{"formula": "Y2Si5", "sg": "P-62m", "xc": "r2SCAN", "formation energy [eV/atom]": -0.4}